Y4CoAg (C2/c, monoclinic), (100) face, 8.1 Å film
functional: PBEsol+DMFT
computed bandgap: 0.00 eV

Al2GeSe (I-42d, tetragonal), (110) face, 6.1 Å film
functional: r2SCAN
electron work function: 5.04 eV

Ti2IrRhNi2Al2 (P-4m2)
functional: PBEsol
near-Fermi-level density of states (DOS, window half-width ≈ 0.4 eV): 0.804 states/eV per atom

Pb3ZnSTe3 (Amm2)
functional: r2SCAN
bulk elastic modulus: 32 GPa

neodymium metaborate (NdB3O6) (C2/c, monoclinic)
functional: HSE12
magnetic moment: 0.30 Bohr magnetons per atom

BaSrCdAs2 (Cmc21), (100) surface, 6.7 Å film
functional: HSE06
average nearest-neighbour interatomic distance: 2.836 Å
extent of the slab's atomic coordinates along the surface normal: 5.051 Å
closest atom–atom distance: 2.589 Å

FeRhCo2N (P2/m, monoclinic), phosphorus at the nitrogen position (P_N), 1 in 6
functional: HSE06
remark: doubtful: it includes the strain energy of another functional's geometry
ΔE_sub: 0.93 eV

ZrZn2Sb (I-4m2, tetragonal)
functional: r2SCAN
V/N: 18.6 Å^3/atom

MgCdTe2 (C2/m, monoclinic), neutral magnesium on the cadmium site (Mg_Cd), 48-atom cell
functional: GAM
remark: doubtful: the average over energy may be far from the value at the Fermi level itself, and can even change the other way
near-Fermi-level density of states (DOS, window half-width ≈ 0.4 eV): 0.336 states/eV per atom

Ti3VC2P2 (P3m1, trigonal), niobium at the vanadium position (Nb_V), 1 in 4
functional: BEEF-vdW
near-Fermi-level density of states (DOS, window half-width ≈ 0.4 eV): 0.463 states/eV per atom

BaCrO4 (I41/amd), (100) surface, 7.8 Å film
functional: r2SCAN
E_surf: 0.27 J/m^2

iridium (Ir) (I4/mmm, tetragonal), niobium on a lattice site (Nb_Ir), 1 in 36
functional: LDA
remark: doubtful: it includes the strain energy of another functional's geometry
ΔE_sub: -2.19 eV